crystal, space group, functional, volume [Å³ per atom]
NbVO5, "Pnma, orthorhombic", r²SCAN, 16.5
Hf3BeN, "Cmcm, orthorhombic", r²SCAN, 15.4
YCu2ScTe4, "P2/m, monoclinic", r2SCAN+rVV10, 26.9
Ga15Sn8IrO32, "P1, triclinic", r²SCAN, 14.9
Ta2Te, P4/nmm, r2SCAN+rVV10, 21.6
Ti5WRe6, Immm, r²SCAN, 15.0
MnFeGa2, "Pmmm, orthorhombic", r²SCAN, 13.5
CaRhBi2, P4/nmm, r2SCAN+rVV10, 25.3
Ag7Cd4ZnGe4S16, "P1, triclinic", r2SCANh, 23.0
BaAgPb4, "Cmcm, orthorhombic", r2SCAN+rVV10, 30.3
CaZnSi, "P6_3/mmc, hexagonal", r²SCAN, 21.0
Ca2In2O5, Pnma, r²SCAN, 14.2